Q: What does r2SCAN give for KFrN4 (I41/amd, tetragonal)?
A: The mean Bader effective charge QB of Fr is 0.79 e, the mean Bader effective charge QB of K is 0.84 e and the mean Bader effective charge QB of N is -0.41 e.